Simulation summary

[r2SCAN meta-GGA] YAG (Y₃Al₅O₁₂) (space group Ia-3d, no. 230), point defect Gd_Al, substitutional site 16a, coordination number 6 with O ligands, mean bond length at the site 1.92 Å: Bader charge of the Gd atom (defect charge 0) = 2.16 e